At the HSE06 level, PbSiGe2 in Pmm2 (+1.5% biaxial strain in the (001) plane) shows an energy relative to the unstrained cell of 3.841 meV/atom and a mean in-plane stress, positive in tension of 1.547 GPa.
According to r2SCAN+D3(BJ), C₄Cl₃CoO₄Si in R3 (-0.75% uniaxial strain parallel to [11-20]) has an energy relative to the unstrained cell of 0.019 meV/atom and a uniaxial stress, positive in tension of -0.034 GPa.
At the rev-vdW-DF2 level, LiH₃O₂ in C2/m (under biaxial strain of +1.5% in the (001) plane, other dimensions fixed) shows an energy relative to the unstrained cell of 0.433 meV/atom and a mean in-plane stress, positive in tension of 1.371 GPa.
According to HSE06, In₃Ni₅ in Cmmm (biaxially strained by +1.6% in the (010) plane) has an energy relative to the unstrained cell of 3.348 meV/atom and a mean in-plane stress, positive in tension of 2.389 GPa.
According to MS2, InScYN₃ in Imm2 (+0.75% uniaxial strain parallel to [001]) has an energy relative to the unstrained cell of 0.563 meV/atom and a uniaxial stress, positive in tension of 2.240 GPa.
According to PET-MAD-S 1.6 (machine-learned potential), MoTiZr₂N₄ in P2/m (biaxially strained by -1.5% in the (100) plane) has an energy relative to the unstrained cell of 5.302 meV/atom and a mean in-plane stress, positive in tension of -5.162 GPa.
According to PET-OMat-S (machine-learned potential), CuAgTa in P4/nmm (-1% uniaxial strain parallel to [100]) has an energy relative to the unstrained cell of 0.673 meV/atom and a uniaxial stress, positive in tension of -1.349 GPa.
According to optPBE-vdW, CuAuInAlTe4 in I-4 (+1.6% biaxial strain in the (110) plane, other dimensions held) has an energy relative to the unstrained cell of 4.700 meV/atom and a mean in-plane stress, positive in tension of 1.503 GPa.
According to PET-OMat-S+D3(BJ) (machine-learned potential), AlNaSe₂ in I-42d (+1.6% uniaxial strain parallel to [110]) has an energy relative to the unstrained cell of -0.417 meV/atom and a uniaxial stress, positive in tension of -0.411 GPa.
At the SevenNet-l3i5 (machine-learned potential) level, HgTa2O6 in P42/mnm (+3% biaxial strain in the (001) plane) shows an energy relative to the unstrained cell of 16.81 meV/atom and a mean in-plane stress, positive in tension of 6.804 GPa.
At the r2SCAN level, Be₃MgGe₄P₈ in C2 (under biaxial strain of -2.25% in the (001) plane, other dimensions fixed) (remark: doubtful: two programs disagree under PBEsol) shows an energy relative to the unstrained cell of 13.39 meV/atom.
According to r2SCAN, C40 CrSi₂ (+0.5% uniaxial strain parallel to [0001]) has an energy relative to the unstrained cell of 0.358 meV/atom and a uniaxial stress, positive in tension of 1.996 GPa.
At the PBEsol level, Zn4P6N12S in I-43m (-1.5% uniaxial strain along [111]) shows an energy relative to the unstrained cell of 2.140 meV/atom and a uniaxial stress, positive in tension of -3.555 GPa.
At the PET-OMat-S (machine-learned potential) level, Ge₃Sn₈C in P3m1 (biaxially strained by +1.5% in the (0001) plane) shows an energy relative to the unstrained cell of 3.461 meV/atom and a mean in-plane stress, positive in tension of 1.203 GPa.
According to r2SCAN, MgAl2O4 in Cmcm (+2.4% biaxial strain in the (001) plane) has an energy relative to the unstrained cell of 13.66 meV/atom and a mean in-plane stress, positive in tension of 10.64 GPa.
At the PBEsol level, TaKO₃ in Pm-3m (biaxially strained by +1% in the (110) plane) shows an energy relative to the unstrained cell of 2.971 meV/atom and a mean in-plane stress, positive in tension of 3.869 GPa.
According to PET-OMAD-S (machine-learned potential), AlPt₂ in Pmma (under biaxial strain of +3% in the (001) plane, other dimensions fixed) has an energy relative to the unstrained cell of 35.68 meV/atom and a mean in-plane stress, positive in tension of 12.17 GPa.
According to r2SCAN, CaCdNb4O12 in C2/m (-1% uniaxial strain along [010]) has an energy relative to the unstrained cell of 0.784 meV/atom and a uniaxial stress, positive in tension of -1.817 GPa.
According to PET-MAD-S 1.6+D3(BJ) (machine-learned potential), AlScYLaO₆ in R3 (-0.5% uniaxial strain parallel to [11-20]) has an energy relative to the unstrained cell of 0.233 meV/atom and a uniaxial stress, positive in tension of -1.189 GPa.
According to Stillinger-Weber (force field), Hg5S3Se2 in Cm (+0.8% uniaxial strain along [010]) has an energy relative to the unstrained cell of 0.322 meV/atom and a uniaxial stress, positive in tension of 0.490 GPa.
At the PBEsol level, Co2Pt4AuCu in P4mm (+3% biaxial strain in the (110) plane) (remark: doubtful) shows an energy relative to the unstrained cell of 17.10 meV/atom.
At the PBEsol level, an ultrathin sheet of ordered BiOCl₀.₅Br₀.₅ (in-plane strain: +1%, biaxial) shows an energy relative to the unstrained cell of 1.878 meV/atom and a mean in-plane stress, positive in tension of 1.252 N/m.
At the MACE-MPA-0 (machine-learned potential) level, Ni4Cu3Zn in I4/mmm (-0.8% biaxial strain in the (100) plane) shows an energy relative to the unstrained cell of 1.476 meV/atom and a mean in-plane stress, positive in tension of -2.597 GPa.
At the PBEsol level, NbTlBa₂O₆ in R-3 (+1.6% uniaxial strain parallel to [0001]) shows an energy relative to the unstrained cell of 1.719 meV/atom and a uniaxial stress, positive in tension of 2.305 GPa.
At the PBEsol level, Ti₃PbO₇ in P2₁/m (-3% uniaxial strain parallel to [100]) shows an energy relative to the unstrained cell of 6.439 meV/atom and a uniaxial stress, positive in tension of -5.654 GPa.
According to MEAM (force field), Co3Pd5 in P4/mmm (-3% biaxial strain in the (001) plane) has an energy relative to the unstrained cell of 27.10 meV/atom and a mean in-plane stress, positive in tension of -10.94 GPa.
According to rev-vdW-DF2, Ga4TeSe3 in P63mc (+1.5% uniaxial strain along [1-100]) has an energy relative to the unstrained cell of 1.205 meV/atom and a uniaxial stress, positive in tension of 1.061 GPa.
At the r2SCAN+D3(BJ) level, Bi₃SbSeTe₅ in Pm (under biaxial strain of +1% in the (001) plane, other dimensions fixed) shows an energy relative to the unstrained cell of 1.804 meV/atom and a mean in-plane stress, positive in tension of 0.869 GPa.
At the PET-OMAD-S (machine-learned potential) level, SiO₂ in Ia-3d (biaxially strained by -0.75% in the (111) plane) shows an energy relative to the unstrained cell of 0.658 meV/atom and a mean in-plane stress, positive in tension of -0.762 GPa.
According to r2SCAN, Mg3Pb4S7 in R-3m (+2.25% shear strain between [1-100] and [0001]) has an energy relative to the unstrained cell of 1.688 meV/atom and a shear stress of 1.057 GPa.
At the CHGNet 0.3.0 (machine-learned potential) level, Ge7C in P-43m (-0.8% biaxial strain in the (111) plane) shows an energy relative to the unstrained cell of 0.259 meV/atom and a mean in-plane stress, positive in tension of -0.206 GPa.
According to PBEsol, Pt4Ag3Sn in I4/mmm (-2.4% biaxial strain in the (110) plane) has an energy relative to the unstrained cell of 14.79 meV/atom and a mean in-plane stress, positive in tension of -6.009 GPa.